When Mo₃Al₃SiGe₂ (space group No. 5) is calculated with LDA, the electronic DOS in a window of about ±0.4 eV centered on the Fermi energy is 0.471 states/eV per atom.
We ran PBE on a sheet of TaWSe4 and found that its electronic DOS in a window of about ±0.4 eV centered on the Fermi energy is 0.480 states/eV per atom.
When orthorhombic CrB is calculated with PBEsol, the electronic DOS in a window of about ±0.4 eV centered on the Fermi energy is 0.683 states/eV per atom.
When a neutral silicon antisite on the germanium site in CoNiGeSi (space group No. 31) (periodic cell with 32 atoms) is calculated with PW91, the electronic DOS in a window of about ±0.4 eV centered on the Fermi energy is 0.372 states/eV per atom.
We ran r2SCAN on ordered Sn₀.₇₅Si₀.₂₅ (space group No. 115) and found that its electronic DOS in a window of about ±0.4 eV centered on the Fermi energy is 0.042 states/eV per atom.
When palladium replacing nickel (site 3 of 4) in Co₃Ni₄Cu₃ (space group No. 156) (Pd doping level: 25%) is calculated with r2SCAN+rVV10, the electronic DOS in a window of about ±0.4 eV centered on the Fermi energy is 0.782 states/eV per atom, the spin polarisation near the Fermi level is -58.47 %, the total magnetization of the cell is 7.625 μ_B and the maximum atom-resolved spin moment is 2.033 μ_B.
When Bi substituting for Se (site 2 of 4) in Pt5S2Se8 (space group P-3m1) (1 in 32) is calculated with r2SCAN+D3(BJ)-ATM (remark: doubtful: it relaxed to a cell whose proportions differ from the given one's by over 8%), the electronic DOS in a window of about ±0.4 eV centered on the Fermi energy is 0.166 states/eV per atom.
When a neutral Ca-on-Sr antisite in Sr2CaTa3O9 (space group P4/mmm) (30-atom cell) is calculated with PBEsol, the electronic DOS in a window of about ±0.4 eV centered on the Fermi energy is 0.230 states/eV per atom.
We ran vdW-DF-C09 on a neutral indium antisite on the platinum site (12-fold site) in Pt₅InPb (space group No. 123) (periodic cell with 28 atoms) and found that its electronic DOS in a window of about ±0.4 eV centered on the Fermi energy is 0.413 states/eV per atom.
We ran vdW-DF-C09 on LaSc (space group No. 51) and found that its electronic DOS in a window of about ±0.4 eV centered on the Fermi energy is 1.472 states/eV per atom.
When niobium replacing tin in ordered Sn₀.₂₅Si₀.₂₅Ge₀.₅ (space group No. 186) (25% Nb-doped, at a (0001) biaxial strain of +0.8% (ordered structure's axes)) is calculated with PW91, the electronic DOS in a window of about ±0.4 eV centered on the Fermi energy is 0.268 states/eV per atom.
When Ta₂NbN₃ (space group No. 26) is calculated with WC, the electronic DOS in a window of about ±0.4 eV centered on the Fermi energy is 0.125 states/eV per atom.
We ran r2SCAN on tin replacing germanium (site 2 of 2) in CaMgGe₂Si₂ (space group No. 160) (1 of 8 replaced) and found that its electronic DOS in a window of about ±0.4 eV centered on the Fermi energy is 0.177 states/eV per atom.
We ran PBE on SrCuP (space group No. 194) and found that its electronic DOS in a window of about ±0.4 eV centered on the Fermi energy is 0.128 states/eV per atom.
When Sb substituting for Te in Hf2SSe2Te (space group P3m1) (1 in 4) is calculated with optB88-vdW (remark: doubtful: the average over energy may be far from the value at the Fermi level itself, and can even change the other way), the electronic DOS in a window of about ±0.4 eV centered on the Fermi energy is 0.211 states/eV per atom.
When a neutral aluminum vacancy in Al₂NP (space group No. 166) (periodic cell with 28 atoms) is calculated with PBEsol, the electronic DOS in a window of about ±0.4 eV centered on the Fermi energy is 0.154 states/eV per atom.